1. FeCo5(110) surface [P4/mmm], 3.5 Å thick film: hybrid DFT (HSE06) (remark: doubtful: the cells may be in different spin or electronic states, so their differences needn't come from the stated change) density of electronic states g(E) within roughly 0.2 eV on either side of the Fermi level 0.269 states/eV per atom, spin polarisation in the vicinity of the Fermi level -14.08 %, maximum local spin moment 3.352 μB
2. Y5SbBi4 [Immm]: DFT (PBEsol) density of electronic states g(E) within roughly 0.2 eV on either side of the Fermi level 0.160 states/eV per atom, isotropic shear modulus μ (Hill approximation) 33.52 GPa, Young's modulus (Voigt–Reuss–Hill average) 84.93 GPa, Poisson's ratio (Voigt–Reuss–Hill average) 0.267, longitudinal sound speed in the polycrystalline material 3.685 km s⁻¹, polycrystalline shear wave velocity 2.078 km s⁻¹
3. Ru3PtNi2(100) surface [Pmma], 3.7 Å thick film: HSEsol (remark: doubtful) density of electronic states g(E) within roughly 0.2 eV on either side of the Fermi level 0.788 states/eV per atom
4. Ir3Se2Te4(110) surface [C2/m], 15.4 Å thick film: N12 density of electronic states g(E) within roughly 0.2 eV on either side of the Fermi level 0.366 states/eV per atom
5. Ti2NbSb [P4/mmm]: hybrid DFT (HSE06) density of electronic states g(E) within roughly 0.2 eV on either side of the Fermi level 0.590 states/eV per atom, Fermi velocity averaged over the Fermi surface 4.085 10⁵ m/s
6. Ti4TaRu [C2/m]: r2SCAN-L density of electronic states g(E) within roughly 0.2 eV on either side of the Fermi level 1.153 states/eV per atom
7. VRh5 [Cmmm]: DFT (r2SCAN) density of electronic states g(E) within roughly 0.2 eV on either side of the Fermi level 0.743 states/eV per atom
8. Hf2MoPtSi2(010) surface [Pmc21], 15.4 Å thick film: DFT (PBEsol) density of electronic states g(E) within roughly 0.2 eV on either side of the Fermi level 0.791 states/eV per atom
9. La6ZnGa5(001) surface [Immm], 7.9 Å thick film: HSEsol density of electronic states g(E) within roughly 0.2 eV on either side of the Fermi level 0.866 states/eV per atom
10. HfIr5Al4(110) surface [P4/mmm], 8.4 Å thick film: BEEF-vdW density of electronic states g(E) within roughly 0.2 eV on either side of the Fermi level 0.613 states/eV per atom
11. Ru3RhAl4 [P4/mmm]: DFT-LDA density of electronic states g(E) within roughly 0.2 eV on either side of the Fermi level 0.610 states/eV per atom
12. TaVRuAl [F-43m]: v2-sregTM density of electronic states g(E) within roughly 0.2 eV on either side of the Fermi level 0.187 states/eV per atom, Fermi velocity averaged over the Fermi surface 2.573 10⁵ m/s, spin polarisation in the vicinity of the Fermi level -30.25 %, maximum local spin moment 2.143 μB
13. RhPt2Zn(100) surface [I4/mmm], 5.8 Å thick film: optPBE-vdW density of electronic states g(E) within roughly 0.2 eV on either side of the Fermi level 0.986 states/eV per atom, maximum local spin moment 0.000 μB
14. BaPd5Ga2 [Immm]: hybrid DFT (HSE06) density of electronic states g(E) within roughly 0.2 eV on either side of the Fermi level 0.234 states/eV per atom
15. CoAuSn4(10-10) surface [R-3m], 7.7 Å thick film: DFT (r2SCAN) density of electronic states g(E) within roughly 0.2 eV on either side of the Fermi level 0.567 states/eV per atom
16. YRh2Bi2(010) surface [Pmmn], 9.5 Å thick film: DFT (PBEsol) density of electronic states g(E) within roughly 0.2 eV on either side of the Fermi level 0.559 states/eV per atom
17. WMoSiGe3 [Cm], (010) surface, 9.8 Å film: r2SCAN+SOC density of electronic states g(E) within roughly 0.2 eV on either side of the Fermi level 0.534 states/eV per atom
18. ThPtIn(10-10) surface [P-62m], 6.5 Å thick film: hybrid DFT (HSE06) density of electronic states g(E) within roughly 0.2 eV on either side of the Fermi level 0.954 states/eV per atom
19. SrCa2Ga2 [I4/mmm]: DFT (r2SCAN) density of electronic states g(E) within roughly 0.2 eV on either side of the Fermi level 0.741 states/eV per atom
20. Nb5Se4 [I4/m]: MS0 density of electronic states g(E) within roughly 0.2 eV on either side of the Fermi level 0.501 states/eV per atom
21. Y3AuZn2 [P-3m1]: r2SCAN+SOC density of electronic states g(E) within roughly 0.2 eV on either side of the Fermi level 0.621 states/eV per atom
22. Y3Ir2NiAl3 [P-62m], (10-10) surface, 12.0 Å film: HSEsol density of electronic states g(E) within roughly 0.2 eV on either side of the Fermi level 0.620 states/eV per atom
23. LaHg2, film, in (11-20) orientation,, ca. 8 Å thick, outermost mercury exchanged for copper: DFT (PBEsol) density of electronic states g(E) within roughly 0.2 eV on either side of the Fermi level 0.991 states/eV per atom
24. YIr2P2, film, in (100) orientation,, ≈8-Å-thick layer with the outermost Ir substituted by Pt, indices in the ordered crystal's lattice basis: DFT (PBEsol) density of electronic states g(E) within roughly 0.2 eV on either side of the Fermi level 0.598 states/eV per atom